{"compound": "gaseous [(InI3)2]⁻", "system": "doublet, anion of: indium triiodide dimer", "method": "ωB97X-D3(BJ)", "In-In internuclear distance [Å]": 3.930, "minimum In-I distance [Å]": 2.637}